Calculated properties

compound, space group, case, functional, remark, "log₁₀ K_pair at 100 °C (dilute-limit equilibrium ratio of pair concentration to the product of isolated-solute concentrations, all per host atom)", "log₁₀ K_pair at 400 °C (dilute-limit equilibrium ratio of pair concentration to the product of isolated-solute concentrations, all per host atom)"
Cu, Fm-3m, "Mo_Cu-H_i pair, 108-atom host supercell", PBEsol on rescaled r2SCAN geometries, "not checked against measurements; only an order of magnitude, with no vibrational entropy", 3.5, 2.4